[derived from HSE06, and from the study of a defect (r2SCAN, against HSE06's band edges)] monoclinic CaGa2O4, chromium substituting for gallium (Cr_{Ga}): distance of Cr's acceptor level from the nearer band edge = 0.02 eV